HfTiCu in Cmmm by PBEsol -> lattice parameter along the a axis 4.281 angstrom, unit-cell edge length b 10.87 angstrom, length of lattice vector c 4.260 angstrom, D_calc 9.711 g/cm^3, mean NN distance 2.736 angstrom